Calculated properties

| Compound | System | Functional | Remark | Adsorption energy before reaction (negative if bound) [eV] | Reaction energy (from the separated reactants to the separated products) [eV] | Reaction energy (from the separated reactants to the adsorbed products, before desorption) [eV] | Desorption energy of the gaseous product [eV] |
|---|---|---|---|---|---|---|---|
| SiO2(101) surface in the α-cristobalite phase with a silanol number of 4.9 OH/nm² (single silanols) | etch step (*NH)SiF(CH3)2 + H2O(g) → *NH2 + SiF(CH3)2(OH)(g) (H2O breaking the last Si-N back bond), 1.63 nm² surface cell | HSE06-D3(BJ)//r²SCAN+rVV10 with a CCSD(T) cluster correction | not checked against measurements | -0.51 | 0.00 | -0.62 | 0.63 |